At the r²SCAN+rVV10 level, HfI3 (P6_3/mcm) shows a ρ of 6.26 g/cm3, a formation energy with respect to competing phases of -39 meV atom⁻¹, an E_coh per atom of 3.76 eV atom⁻¹ and a N(E_F) of 0.33 per eV per atom.

According to r²SCAN+rVV10, CsPaS3 (Pnma) has a ρ of 4.92 g/cm3, a formation energy with respect to competing phases of 58 meV atom⁻¹ and an E_coh per atom of 5.16 eV atom⁻¹.

At the r²SCAN level, TcCsO4 (Pnma) shows a V/N of 20.3 A^3/atom.

According to r²SCAN, AlAgTe2 (I-42d) has an electronic dielectric permittivity ε_el (r2SCAN meta-GGA) of 7.63.

At the r²SCAN level, Pt2BiKO6 (C2/m) shows a ρ of 6.97 g/cm3, a formation energy with respect to competing phases of 154 meV atom⁻¹ and an E_coh per atom of 4.03 eV atom⁻¹.

According to r²SCAN, YbTaO2N (Pnma) has a ρ of 10.94 g/cm3, an E_coh per atom of 6.73 eV atom⁻¹ and a N(E_F) of 0.69 per eV per atom.

According to the Bethe-Salpeter equation (on r²SCAN's bands), Na(ClO4)He4 (F-43m) has a BSE binding energy of the lowest singlet exciton of 4.027 eV, an energy separation from S_1 to the first bright excitonic state of 1130 meV, a first bright exciton's total oscillator strength of 2.30 per nm³, a polarization-maximized oscillator strength of the lowest bright excitonic transition of 2.3 per nm³ and an energy of the lowest singlet exciton relative to the lowest triplet of 763.8 meV.

At the r²SCAN level, LiTiF4 (I41md) shows a ΔH_f of -3.48 eV atom⁻¹.

According to r²SCAN+rVV10, HfBaTl2Te4 (I-42m) has a magnetic moment of 0.00 μB/atom.

At the r²SCAN level, Co2Fe5Si (Fm-3m) shows a maximum magnetic moment on an individual atom of 2.92 μ_B, a magnetization of 2.07 T, a magnitude of the spin polarization at the Fermi level of 13 % and an energy by which FM order is favored over the best competing order of 243 meV per magnetic atom.

At the HSE level, elpasolite ScNaCs2F6 (Fm-3m) shows a theoretical lowest direct bandgap of 9.43 eV, a ρ of 4.21 g/cm3 and a formation energy with respect to competing phases of -28 meV atom⁻¹.

According to r²SCAN+rVV10, Pb8NaCs3O18 (P2/m) has a ρ of 6.71 g/cm3, a formation energy with respect to competing phases of 53 meV atom⁻¹ and an E_coh per atom of 3.82 eV atom⁻¹.